First-principles data

smithsonite (zinc carbonate) [R-3c, No. 167]
functional: r2SCAN
theoretical density: 4.46 g/cm^3
energy above the lowest-energy combination of other phases: -101 meV atom⁻¹
cohesion energy: 5.10 eV/atom
experimental value: density = 4398 kg/m³, or 4.398 g/cm³ (trigonal, 298 K)

LaRh3B2 [P6/mmm]
functional: PBE
theoretical density: 9.41 g/cm^3
energy above the lowest-energy combination of other phases: 14 meV atom⁻¹
cohesion energy: 6.32 eV/atom
density of states at the Fermi level: 0.52 per eV per atom

BaSbO2Cl [Cmcm, No. 63]
functional: r2SCAN
theoretical density: 5.15 g/cm^3
energy above the lowest-energy combination of other phases: -49 meV atom⁻¹
cohesion energy: 4.64 eV/atom

lead fluorosilicate (PbSiF6) [R-3, No. 148]
functional: r2SCAN
theoretical density: 6.06 g/cm^3
cohesion energy: 4.75 eV/atom

sodium pentafluorotellurate(IV) (NaTeF5) [Cm, No. 8]
functional: PBEsol
theoretical density: 3.63 g/cm^3

CuGeS2 [C2/m]
functional: r2SCAN
theoretical density: 4.04 g/cm^3
energy above the lowest-energy combination of other phases: 106 meV atom⁻¹
density of states at the Fermi level: 0.12 per eV per atom

wurtzite silicon carbide
functional: r2SCAN
theoretical density: 3.22 g/cm^3
energy above the lowest-energy combination of other phases: -295 meV atom⁻¹
cohesion energy: 6.44 eV/atom
experimental value: density = 3.2 g/cm³ (2H wurtzite, single crystal, X-ray density, X-ray diffraction); SiC (phase not stated): cohesive energy = 1190 kJ/mol

Pt3B2 [R-3c], no spin
functional: r2SCAN+rVV10
theoretical density: 16.56 g/cm^3
cohesion energy: 6.43 eV/atom
density of states at the Fermi level: 0.129 per eV per atom